DFT results

1. Rb3Ca2Mo2O8(AsO4) in C2/c: DFT-r2SCAN E_form -2.4 eV/atom
2. ZrMo8O26 in P-1: rev-vdW-DF2 E_form -2.1 eV/atom
3. Cs2TlSc(BO3)2 in P2_1: DFT-r2SCAN E_form -2.5 eV/atom
4. Li5MgHf18N24 in Cm: DFT-r2SCAN E_form -1.8 eV/atom
5. CsBrCl2 in P63/mmc: HSE06+D3 E_form -1.2 eV/atom
6. GeSi9C10 in P3m1: DFT-HSE06 E_form -0.2 eV/atom
7. Cd2B9N9 in P2/m: DFT-r2SCAN E_form -1.2 eV/atom
8. Cu2TaNb3O11 (copper tantalum niobium oxide) in P-1: r2SCAN+U E_form -2.6 eV/atom
9. half-Heusler ScRhTe: r2SCAN+rVV10 E_form -1.2 eV/atom
10. ScIn2S4 in Cmmm: r2SCAN+rVV10 E_form -1.2 eV/atom
11. cubic HfMo2O8 in P2_13: r2SCAN+rVV10 E_form -2.5 eV/atom
12. CuNiMn2O6 (copper nickel manganese oxide) in P1: r2SCAN+U E_form -1.5 eV/atom
13. Ni2GaAs (nickel gallium arsenide) in Pmmn: DFT-PBEsol E_form -0.3 eV/atom
14. Tm3YO6 (thulium yttrium oxide) in Ia-3: DFT-HSE06 E_form -3.8 eV/atom
15. Tl4PbBi3 in I4/mmm: DFT-r2SCAN E_form 0.0 eV/atom
16. YAg3Se3 (yttrium silver selenide) in P-1: r2SCAN+rVV10 E_form -0.8 eV/atom